Q: What does r2SCAN+rVV10 give for sphalerite-type ZnO with Li and B occupying 8.33% and 8.33% of the cation sublattice, respectively (no applied stress, one SQS realization with cell contents Zn40Li4B4O48) (remark: not checked against measurements)?
A: The energy above the wurtzite phase is -17.0 meV per formula unit.